Simulation summary

According to RPBE, Ni at the coincidence interface of Ru(0001) with Ti-terminated TiN(111) (one solute atom per 1.01 nm², matched at 16:13 surface cells, rotated by 13.9°, TiN strained by 0.3% and 0.3%) (remark: not checked against measurements; an idealized interface, with no sites tried inside the TiN) has a segregation energy at the most stable site, relative to a substitutional site in bulk Ru (negative = favorable segregation) of -0.52 eV.
At the r²SCAN level, Zn at the (10-13)[1-210] symmetric tilt grain boundary in hcp Ru (substituting on the most compressed Ru site, one solute atom per 0.67 nm²) (remark: this method missed its lab check) shows a solute segregation energy, referenced to a substitutional site in bulk Ru (negative values favour segregation) of -0.51 eV.
At the r²SCAN level, Al at the coincidence interface of Ru(0001) with β-Si3N4(0001) (on the most loosely packed Ru site, 1.58 nm²/solute, 25:3 matched surface cells, rotated 30°, Si3N4 strained by 2.6%/2.6%) (remark: not checked against measurements; an idealized interface, with no sites tried inside the Si3N4) shows a solute segregation energy, referenced to a substitutional site in bulk Ru (negative values favour segregation) of -0.71 eV.
At the RPBE level, cobalt at the coincidence-lattice interface between Ru(0001) and the Ta-terminated (0001) face of WC-type TaN (solute coverage 1 atom per 1.01 nm², 16:13 coincidence cell, 13.9° rotation, TaN strained 2.2% and 2.2%) (remark: not checked against measurements; an idealized interface, with no sites tried inside the TaN) shows a segregation energy at the most stable site, relative to a substitutional site in bulk Ru (negative = favorable segregation) of -0.49 eV.
According to r²SCAN+rVV10, W solute at the Ru(0001)∥BLG coincidence-lattice interface (1 solute per 0.82 nm², 13:16 surface-cell coincidence, twist 13.9°, graphene strain -1% and -1%) (remark: not checked against measurements; an idealized interface, with no sites tried inside the graphene) has a segregation energy at the most stable site, relative to a substitutional site in bulk Ru (negative = favorable segregation) of -0.40 eV.
According to r²SCAN, Cl-segregated Ru(0001)/3C-SiC(111) coincidence interface, Si-terminated (solute at an Ru site, 0.7 Å from the interface plane, 0.76 nm² of interface per solute atom, matching 4:3 surface unit cells, rotated 30°, SiC at 1.4% and 1.4% strain) (remark: not checked against measurements; an idealized interface, with no sites tried inside the SiC) has a solute segregation energy, referenced to a substitutional site in bulk Ru (negative values favour segregation) of -2.01 eV.